Computed values

- Mn2Fe2CoNi (space group P4mm), 1 + 1 superlattice: GGA-PBEsol mass density 8.551 g/cc, mean distance to the closest neighbouring atom 2.386 angstrom, cell length a 2.774 angstrom, c-axis length 8.560 angstrom, Co–neighbour distance averaged over the 8 closest atoms 2.422 angstrom, Ni–neighbour distance averaged over the 8 closest atoms 2.446 angstrom
- monoclinic LaHO2 (space group P2_1/m, monoclinic): r²SCAN E_form -2.83 eV atom⁻¹